First-principles data

Within SevenNet-0 (machine-learned potential), CsMgAgTe2 [Cmme] is found to have a bulk modulus B of 11 GPa.
In2AlAsSb2 [P3m1] (+1% biaxial strain in the (0001) plane) was studied in PET-OMat-S (machine-learned potential) (remark: without LO-TO splitting), where its highest-frequency Γ mode without LO–TO splitting equals 328 cm^-1.
Within PBEsol+SOC, LaBiFeAlO6 [R3] (remark: not the ground state) is found to have a net magnetic moment μ of 0.50 μ_B/atom.
Cd2Zn3Se3TeS [Cm] was studied in OFR2 (remark: doubtful: it includes the strain energy of another functional's geometry), where its enthalpy of formation equals -0.66 eV per atom.
Within optB88-vdW, MgCdZn2Te4 [Amm2] is found to have an enthalpy of formation of -0.62 eV per atom.
Within DFT-PBEsol, LiCa2AgBr6 [R3] (+1.5% uniaxial strain along [1-100]) is found to have a volume of 27.8 Å³/atom.
Within DFT-r2SCAN, CrB-type VB [Cmcm] is found to have a bulk modulus B of 287 GPa.
Within RS-DDH, ZnSe is found to have a theoretical electronic band gap of 2.34 eV. As measured, ZnSe (F-43m) has a band gap of 2.69 eV (direct).
Within DFT-r2SCAN, Sn2Zn4SeTe5 [P3m1] (remark: without LO-TO splitting) is found to have a highest-frequency Γ mode without LO–TO splitting of 158 cm^-1.
Within DFT-PBEsol, Sc2TaZn6 [P6/mmm] is found to have a density of states N(E) averaged over approximately EF ± 0.2 eV of 0.556 states/eV per atom, a Voigt–Reuss–Hill shear modulus of 69.58 GPa, a modulus of elasticity (Hill average) of 172.4 GPa, a C11 of 225.0 GPa, a C12 of 56.29 GPa and a C13 of 71.50 GPa.
Within DFT-r2SCAN, K2AgOI [P4/mmm] is found to have a theoretical electronic band gap of 1.31 eV.
Within DFT-r2SCAN, SrSi [Pnma] is found to have a calculated density of 3.484 g/cm^3, a mean NN distance of 2.867 angstrom, an a-axis length of 8.908 angstrom, a length of lattice vector b of 4.046 angstrom, a lattice parameter c of 6.121 angstrom and an average distance from the Sr site to its 7 nearest neighbors of 3.305 angstrom. In experiments on SrSi (CrB type (CaSi isotype), Cmcm), the density is 3.47 g/cm³ (single crystal, X-ray density).